## gaseous ZnCl(NSi2H6), name: chloro(disilylamido)zinc
ωB97X-D3(BJ) results
Hirshfeld charge of the zinc atom: 0.60 e
Hirshfeld charge of the chlorine atom: -0.29 e
Hirshfeld charge on the disilylamido ligand: -0.30 e